First-principles data

We ran rVV10 on GaAl3N4 (P-43m) and found that its formation energy from the elements is -1.27 eV per atom.
We ran SevenNet-0 (machine-learned potential) on W₂TiN₃ (P6̄m2) and found that its formation energy from the elements is -0.71 eV per atom.
We ran SevenNet-l3i5 (machine-learned potential) on Mg₂SnO₃ (Immm) and found that its formation energy from the elements is -1.91 eV per atom.
When Y₃NiGe₂ (Pnma) is calculated with DFT-PBE, the formation energy from the elements is -0.82 eV per atom.